DFT results

| compound | space group | functional | result |
|---|---|---|---|
| Sn$_2$ZnMgP$_4$O$_{16}$ | C2/m | r²SCAN | mean distance from Mg to its 6 nearest neighbours 2.125 Å; mean distance from Zn to its 6 nearest neighbours 2.151 Å |
| NbMg$_4$CaO$_6$ | C2/m | r²SCAN | mean distance from Mg to its 6 nearest neighbours 2.148 Å; mean distance from Ca to its 6 nearest neighbours 2.336 Å |
| NbMg$_2$Ca$_3$O$_6$ | C2 | r²SCAN | mean distance from Mg to its 6 nearest neighbours 2.200 Å; mean distance from Ca to its 6 nearest neighbours 2.352 Å |
| SnPb$_2$MgSe$_2$S$_2$ | P2$_1$/m | PBEsol | mean distance from Mg to its 6 nearest neighbours 2.736 Å |
| SnPbZnMgTe$_4$ | P2/m | PBEsol | mean distance from Mg to its 6 nearest neighbours 2.968 Å; mean distance from Zn to its 6 nearest neighbours 2.886 Å |
| Zr$_2$Hf$_2$MgSr$_3$Sb$_8$ | C2/m | r²SCAN | mean distance from Mg to its 6 nearest neighbours 3.189 Å; mean distance from Sr to its 6 nearest neighbours 3.253 Å |
| β-Mg2P2O7 | C2/m | PBEsol | mean distance from Mg to its 6 nearest neighbours 2.110 Å |
| Mg$_2$GeSiO$_6$ | Cc | r²SCAN | mean distance from Mg to its 6 nearest neighbours 2.101 Å |